First-principles data

formula; symmetry; case; functional; remark; result
gas-phase dissociative ionization e⁻ + Si(NMe2)2(OH) → Si(NMe2)2 + OH⁺ + 2 e⁻; -; -; r2SCAN-D4//ωB97X-D3(BJ); not checked against measurements; thermochemical threshold E_th(0 K) 16.60 eV
amorphous SiO2 with 4.1 OH per nm²; -; "bis(tert-butylimido)bis(dimethylamido)molybdenum adsorbed on a full inhibitor layer of bis(dimethylamino)dimethylsilane (bound by SiMe2(NMe2)2 + H* → SiC4H12N* + C2H7N; 2.1 per nm²), less one molecule per cell,, 1.45 nm² cell"; r2SCAN+rVV10; "not checked against measurements; one patch of a glass that a learned potential made; the reference layer relaxed to a lower form; the slab has a lower form"; ΔE_ads for the molecularly adsorbed state (negative = stable) -0.89 eV
H-terminated Si(110) except at the reaction site; -; reaction I* + H* → HI(g) (recombinative desorption) at two top atoms that surface each other across a trough (Si-I and Si-H), 1.25 nm² cell; HSE06-D3(BJ)//r2SCAN+rVV10; "r2SCAN+rVV10 missed its lab check on barriers; no saddle was found"; energy barrier 3.32 eV
an interstitial N2 molecule in amorphous InGaZnO4 (cooled at 270 K/ps); -; Fermi level at the conduction band minimum, against N2 gas; DD-PBE0; "a learned potential made the glass; not checked against measurements; without dispersion"; s.d. of the q = 0 defect formation energy (DFE) among sites next to voids 0.34 eV
bare (010) surface of NiSi (space group Pnma, b < a and b < c); -; C atom (bonded to O and Co, and to Ni of the surface) of intact adsorbed CoCp(CO)2, coverage 0.89 per nm²; r2SCAN on r2SCAN+rVV10 geometries; "the thin slab distorts; the surface is metastable, as it has a lower form; partly dissociated, with a bond stretched by over 18%; a bond of the surface opens"; "Q_Bader of C (ground state) 0.84 e; Bader atomic charge q(C) in the core-hole final state, hole charge counted 0.18 e; screening electrons gained by the adsorbate with the core hole (Bader count, which overstates charge transfer) 1.03"
monoclinic zirconia; -; O-site vacancy, on the O site with 4 Zr neighbours at a mean 2.21 Å, net spin 1 μB at charge +1 and 0 μB at charge 0, in a metastable form at charge +1; r²SCAN; "the host also self-traps holes; such energies were too low in their lab check"; "photon energy of vertical emission on hole capture at charge 0, if radiative 2.10 eV; Franck-Condon photoionization energy for hole release from charge +1 3.74 eV"
antimony-doped 4H-SiC (P6_3mc) containing 1.0×10²¹ cm⁻³ of substitutional Sb_Si (2.08% of that sublattice); -; periodic array of neutral dopants, site beside 4 C (hexagonal), at the undoped r2SCAN lattice, site symmetry 3m, no spin-orbit coupling; r²SCAN; "not checked against measurements; another form is close in energy, and other methods may prefer it"; electron Fermi energy (E_F − E_c) with the donors replaced by host atoms and their electrons compensated by jellium 0.332 eV
clean MgO(100) surface; -; reaction Mg* + 2 HCl(g) + 2 NH3(g) → Mg vacancy holding 2 H + MgCl2(NH3)2(g) at a top Mg atom (originally bonded to 5 O), 1.41 nm² cell; RPBE//r2SCAN+rVV10; not checked against measurements; energy change of the overall reaction per etched atom -1.08 eV
RuAl (ruthenium aluminide); Pm-3m; free-standing (100) nanofilm (thickness 1.04 nm), 7 atomic layers, both faces Al-terminated, with 5.6 Cl atoms/nm² adsorbed in an ordered layer on the top face, 300 K, current along [010]; PBEsol on rescaled r2SCAN geometries; not checked against measurements; "ballistic conductance per unit width for a Fermi level shift of -0.2 eV 12.5 G₀/nm; ballistic conductance per unit width for a Fermi level shift of -0.1 eV 11.9 G₀/nm; ballistic conductance per unit width for a Fermi level shift of +0.1 eV 8.34 G₀/nm; ballistic conductance per unit width for a Fermi level shift of +0.2 eV 7.54 G₀/nm"
CH3C(O)2CHC(CH3)O/Ru(10-11) adsorption system; -; -; RPBE//rev-vdW-DF2; the same calculation in rev-vdW-DF2 missed its lab check; formation energy relative to CH4(g), H2O(g) and H2(g) 6.33 eV
monoclinic hafnium oxide; -; Hf-site Ir, net spin 0 μB at charge -1 and 1 μB at charge -2; HISS; "a lower electronic state was found; one charge is never the lowest (negative U); one vibration describes it poorly; from an extrapolated curve; such values missed their lab check"; Huang-Rhys parameter for charge state -2, from the relaxed geometry of charge state -1 97
COOH* on F-precovered Mo(110), 10.7 F nm⁻²; -; 1.12 nm² cell; rev-vdW-DF2; "this method missed its lab check on clean surfaces; the layer rearranges into a higher form than its reference, and a lower one may exist; the layer has a lower arrangement that the search missed"; "formation energy relative to H2O(g), CH4(g) and H2(g) 0.54 eV; adsorption energy penalty vs. the clean surface (positive = weaker binding) -0.02 eV"
β-Si3N4; P63/m; interstitial Ag; r2SCAN with HSE06 band edges; "a lower state may be missing; a charge may not be stable; such peaks were too low in GaN"; peak photon energy emitted if hole capture by the 0 charge state is radiative 3.59 eV
the gas-phase dissociation GaH3(CO)⁻ → GaH2(CO) + H⁻; -; -; ωB97M-V//ωB97X-D3(BJ); not checked against measurements; ΔE of dissociation at 0 K 3.02 eV
a single Ir adatom on Ir(111) with Si in a quarter of its top layer; -; -; RPBE; "the same calculation in r2SCAN+rVV10 missed its lab check on metal adatoms; the added element's arrangement is assumed"; energy change on adsorbing an isolated atom on the surface (negative if bound) -5.498 eV
amorphous Ta2O5 surface with an OH density of 4.7 nm⁻²; -; "reaction O-H* + HfCl4 → O-HfCl3* + HCl at a full inhibitor layer of (dimethylamino)trimethylsilane (bound by SiMe3(NMe2) + H* → SiC3H9* + C2H7N; 3.9 per nm²), less one molecule per cell,, 1.27 nm² cell, gas at 10 Pa"; transition-state theory on r2SCAN+rVV10; "not checked against measurements; one patch of a glass that a learned potential made; the slab has a lower form; with estimated vibrations"; "log10 of the net rate per site in s⁻¹ at 150 °C, ignoring competing reactions -2.0; log10 of the net rate per site in s⁻¹ at 250 °C, ignoring competing reactions -1.8; log10 of the net rate per site in s⁻¹ at 350 °C, ignoring competing reactions -1.5"